DFT results

Calculations on tetragonal PtAuAl4 in P4/mmm with r2SCAN yield a resistivity ρ at 300 K of 6.9 μΩ·cm.

Calculations on orthorhombic CaNiGe2 in Cmcm with r2SCAN yield a resistivity ρ at 300 K of 22.0 μΩ·cm.

With PBEsol with spin–orbit coupling, we obtain for hexagonal SrGaSn in P63/mmc a resistivity ρ at 300 K of 56.0 μΩ·cm.

Calculations on half-Heusler MgNiBi with PBEsol with spin–orbit coupling yield a resistivity ρ at 300 K of 12.0 μΩ·cm.

Calculations on orthorhombic TiTaB2 in Amm2 with PBEsol with spin–orbit coupling yield a resistivity ρ at 300 K of 12.0 μΩ·cm.

With r2SCAN, we obtain for Y2Sn5 in Pmmn a resistivity ρ at 300 K of 26.0 μΩ·cm.

Calculations on orthorhombic TaFeP in Pnma with r2SCAN yield a resistivity ρ at 300 K of 47.0 μΩ·cm.

Calculations on B2 HoRh with r2SCAN yield a resistivity ρ at 300 K of 6.0 μΩ·cm.

With r2SCAN, we obtain for hexagonal LiCaPb in P-6m2 a resistivity ρ at 300 K of 53.0 μΩ·cm.

With PBEsol, we obtain for tetragonal Fe5B2P in I4/mcm a resistivity ρ at 300 K of 60.0 μΩ·cm.

With r2SCAN, we obtain for cubic BaCu13 in Fm-3c a resistivity ρ at 300 K of 7.2 μΩ·cm.

With r2SCAN, we obtain for trigonal TbAl2Ge2 in P-3m1 a resistivity ρ at 300 K of 18.0 μΩ·cm.

In the lab, La3Te4 (I-43d) shows a resistivity of 250 μΩ cm (300 K). Calculations on Th3P4-type La3Te4 with r2SCAN yield a resistivity ρ at 300 K of 260.0 μΩ·cm.

Calculations on hexagonal Sc3IrZn3Ge2 in P-62m with r2SCAN yield a resistivity ρ at 300 K of 52.0 μΩ·cm.

As measured, PtSi (Pnma) has a resistivity of 28 μΩ cm. With r2SCAN, we obtain for orthorhombic PtSi in Cmcm a resistivity ρ at 300 K of 27.0 μΩ·cm.

Calculations on CaNiCu2 in R-3m with r2SCAN yield a resistivity ρ at 300 K of 16.0 μΩ·cm.